Calculated properties

Within r2SCAN, La2Ni2Ga [C2/c] is found to have a reflectance (450 nm) of 57 %, a reflectance (550 nm) of 55 %, a reflectance (633 nm) of 56 % and a reflectance (650 nm) of 56 %.
intermetallic Cr3Pt [Pm-3n] was studied in r2SCAN, where its reflectance (450 nm) equals 51 %, its reflectance (550 nm) equals 51 %, its reflectance (633 nm) equals 54 % and its reflectance (650 nm) equals 55 %.
intermetallic CaPtGaSn [Cmc2_1] was studied in r2SCAN, where its reflectance (450 nm) equals 51 %, its reflectance (550 nm) equals 49 %, its reflectance (633 nm) equals 50 % and its reflectance (650 nm) equals 51 %.
Within r²SCAN+rVV10, La8Ge3Se4S [R-3m] is found to have a reflectance (450 nm) of 30 %, a reflectance (550 nm) of 29 %, a reflectance (633 nm) of 31 % and a reflectance (650 nm) of 31 %.
MoAl5 [R-3c] was studied in r2SCAN, where its reflectance (450 nm) equals 52 %, its reflectance (550 nm) equals 53 %, its reflectance (633 nm) equals 54 % and its reflectance (650 nm) equals 55 %.
intermetallic MnNiAl2 [P4/mmm] was studied in r2SCAN, where its reflectance (450 nm) equals 46 %, its reflectance (550 nm) equals 43 %, its reflectance (633 nm) equals 47 % and its reflectance (650 nm) equals 50 %.
Within r2SCAN, Ba2ScPd3As4 (barium scandium palladium arsenide) [P-4m2] is found to have a reflectance (450 nm) of 38 %, a reflectance (550 nm) of 34 %, a reflectance (633 nm) of 34 % and a reflectance (650 nm) of 33 %.
intermetallic Hf2Pd9Sn [P4/mmm] was studied in r2SCAN, where its reflectance (450 nm) equals 63 %, its reflectance (550 nm) equals 59 %, its reflectance (633 nm) equals 56 % and its reflectance (650 nm) equals 56 %.
Within r2SCAN, intermetallic SrMgRh [P4/nmm] is found to have a reflectance (450 nm) of 51 %, a reflectance (550 nm) of 57 %, a reflectance (633 nm) of 55 % and a reflectance (650 nm) of 55 %.
Ta3Cr2Ru [P4/mmm] was studied in r2SCAN, where its reflectance (450 nm) equals 56 %, its reflectance (550 nm) equals 57 %, its reflectance (633 nm) equals 56 % and its reflectance (650 nm) equals 56 %.
Within r2SCAN, intermetallic SrAg2Ga2 [I4/mmm] is found to have a reflectance (450 nm) of 67 %, a reflectance (550 nm) of 62 %, a reflectance (633 nm) of 68 % and a reflectance (650 nm) of 69 %.
Within r2SCAN, intermetallic CaIrPtAl2 [P4/nmm] is found to have a reflectance (450 nm) of 59 %, a reflectance (550 nm) of 60 %, a reflectance (633 nm) of 63 % and a reflectance (650 nm) of 63 %.
Within r2SCAN, intermetallic Mg4TaPd5 [P4/mmm] is found to have a reflectance (450 nm) of 53 %, a reflectance (550 nm) of 66 %, a reflectance (633 nm) of 62 % and a reflectance (650 nm) of 63 %.
Within r2SCAN, intermetallic CaGa [Pnma] is found to have a reflectance (450 nm) of 43 %, a reflectance (550 nm) of 47 %, a reflectance (633 nm) of 55 % and a reflectance (650 nm) of 56 %.
SiAs2Te4 [R-3m] was studied in r²SCAN+rVV10, where its reflectance (450 nm) equals 80 %, its reflectance (550 nm) equals 77 %, its reflectance (633 nm) equals 71 % and its reflectance (650 nm) equals 69 %.
Y3Zn9Ge2 (yttrium zinc germanide) [Immm] was studied in r2SCAN, where its reflectance (450 nm) equals 57 %, its reflectance (550 nm) equals 58 %, its reflectance (633 nm) equals 57 % and its reflectance (650 nm) equals 57 %.
Within r2SCAN, HfPd7As2 [I4/mmm] is found to have a reflectance (450 nm) of 57 %, a reflectance (550 nm) of 54 %, a reflectance (633 nm) of 57 % and a reflectance (650 nm) of 57 %.
Within r²SCAN+U, quadruple perovskite Mn4Cu3TmO12 [Im-3] is found to have a reflectance (450 nm) of 28 %, a reflectance (550 nm) of 23 %, a reflectance (633 nm) of 25 % and a reflectance (650 nm) of 25 %.
intermetallic Sr2AgGa [P4/mmm] was studied in r2SCAN, where its reflectance (450 nm) equals 52 %, its reflectance (550 nm) equals 58 %, its reflectance (633 nm) equals 58 % and its reflectance (650 nm) equals 55 %.
Sc2NiIr3Si4 (scandium nickel iridium silicide) [P-4m2] was studied in r2SCAN, where its reflectance (450 nm) equals 43 %, its reflectance (550 nm) equals 46 %, its reflectance (633 nm) equals 56 % and its reflectance (650 nm) equals 57 %.
Within r2SCAN, Sc3Mg2Cu [P4/mmm] is found to have a reflectance (450 nm) of 49 %, a reflectance (550 nm) of 55 %, a reflectance (633 nm) of 58 % and a reflectance (650 nm) of 58 %.
Within r2SCAN, intermetallic V2Ni6Ir [C2/m] is found to have a reflectance (450 nm) of 69 %, a reflectance (550 nm) of 69 %, a reflectance (633 nm) of 68 % and a reflectance (650 nm) of 68 %.
SrCaCu4Al2 [P-6m2] was studied in r2SCAN, where its reflectance (450 nm) equals 59 %, its reflectance (550 nm) equals 62 %, its reflectance (633 nm) equals 63 % and its reflectance (650 nm) equals 64 %.
Ca2IrPd3Sb4 (calcium iridium palladium antimonide) [P-4m2] was studied in r2SCAN, where its reflectance (450 nm) equals 35 %, its reflectance (550 nm) equals 41 %, its reflectance (633 nm) equals 60 % and its reflectance (650 nm) equals 62 %.
Within r2SCAN, intermetallic SrAg3Ga [I4mm] is found to have a reflectance (450 nm) of 73 %, a reflectance (550 nm) of 72 %, a reflectance (633 nm) of 73 % and a reflectance (650 nm) of 72 %.
intermetallic Li4RhPdCd2 [P-4m2] was studied in r2SCAN, where its reflectance (450 nm) equals 60 %, its reflectance (550 nm) equals 62 %, its reflectance (633 nm) equals 67 % and its reflectance (650 nm) equals 68 %.
Within r2SCAN, Ca2AuAl [Amm2] is found to have a reflectance (450 nm) of 50 %, a reflectance (550 nm) of 63 %, a reflectance (633 nm) of 66 % and a reflectance (650 nm) of 67 %.
Within r2SCAN, intermetallic Sc3PdZn2 [P-3m1] is found to have a reflectance (450 nm) of 36 %, a reflectance (550 nm) of 43 %, a reflectance (633 nm) of 47 % and a reflectance (650 nm) of 48 %.
Within r2SCAN, intermetallic Hf3ZnIn2 [P4/mmm] is found to have a reflectance (450 nm) of 46 %, a reflectance (550 nm) of 46 %, a reflectance (633 nm) of 48 % and a reflectance (650 nm) of 48 %.
Within r2SCAN, intermetallic Ta2Nb3Al [Cmmm] is found to have a reflectance (450 nm) of 50 %, a reflectance (550 nm) of 61 %, a reflectance (633 nm) of 63 % and a reflectance (650 nm) of 64 %.
Within r2SCAN, IrSrBN [P4/nmm] is found to have a reflectance (450 nm) of 50 %, a reflectance (550 nm) of 58 %, a reflectance (633 nm) of 51 % and a reflectance (650 nm) of 50 %.
Within r²SCAN+rVV10, SrVP (strontium vanadium phosphide) [P4/nmm] is found to have a reflectance (450 nm) of 36 %, a reflectance (550 nm) of 39 %, a reflectance (633 nm) of 40 % and a reflectance (650 nm) of 39 %.